Pd2 cluster adsorbed on clean ZrN(100), most stable cluster geometry obtained, surface reaction not included; RPBE (remark: the same calculation in r2SCAN+rVV10 missed its lab check); Eb/n relative to isolated adatoms (positive = attractive): 0.23 eV; dissociation energy for loss of one atom as an isolated adatom: 0.46 eV; energy released per atom on forming the adsorbed cluster from free gas-phase atoms (positive if exothermic): 2.59 eV